DFT-r2SCAN predicts that SrTaF7 in P21/m has a V/N of 13.1 A^3/atom.
DFT-HSE06 predicts that cubic HfW<sub>2</sub>O<sub>8</sub> has a V/N of 17.6 A^3/atom.
DFT-r2SCAN predicts that Zr4Se5 in I4/m has a V/N of 21.6 A^3/atom.
DFT-r2SCAN predicts that SrLa3Sc2Ir2O12 in P1 has a V/N of 12.9 A^3/atom.
DFT-PBEsol gives Nb<sub>16</sub>InPbSi<sub>6</sub>C<sub>8</sub> in No. 174 a V/N of 14.2 A^3/atom.
DFT-r2SCAN predicts that TaNi<sub>2</sub>Cu in No. 139 has a V/N of 12.3 A^3/atom.
DFT-r2SCAN gives LaCuSb<sub>2</sub> in No. 129 a V/N of 26.4 A^3/atom.
DFT-HSE06 predicts that ordered In<sub>0.25</sub>Al<sub>0.75</sub>N in No. 31 has a V/N of 11.5 A^3/atom.
DFT-r2SCAN gives Hg<sub>3</sub>Ga<sub>2</sub>S<sub>6</sub> in No. 4 a V/N of 23.8 A^3/atom.
r²SCAN+rVV10 predicts that Ta<sub>10</sub>As<sub>3</sub>Se<sub>2</sub> in No. 67 has a V/N of 18.1 A^3/atom.
DFT-r2SCAN gives Rh<sub>2</sub>CuBi<sub>6</sub> in No. 8 a V/N of 25.7 A^3/atom.
DFT-r2SCAN predicts that Sc<sub>3</sub>Nb<sub>2</sub>Si<sub>3</sub> in No. 193 has a V/N of 17.9 A^3/atom.